| crystal | system | method | wavenumber of the lowest-lying optical phonon at the Brillouin zone centre (negative if imaginary) [cm^-1] | one-third of the trace of the high-frequency dielectric tensor | zero-frequency electronic refractive index (directional average) |
|---|---|---|---|---|---|
| wurtzite-derived beryllium silicon nitride | under uniaxial strain of -0.8% in the [010] direction | GGA-PBEsol | 288.0 | 4.598 | 2.144 |